Computed values

crystal & symmetry & method & elastic constant C44 [GPa] & polycrystalline Poisson's ratio ν (Hill average) \\
\hline
Sn2HfO4 & P42/mbc & MACE-MPA-0 (machine-learned potential) & 20.54 & 0.360 \\